Calculated properties

Formula, Symmetry, Functional, Enthalpy of formation [eV atom⁻¹]
N8 Nb3 Ta5, "Amm2, orthorhombic", hybrid DFT (HSE06), -1.23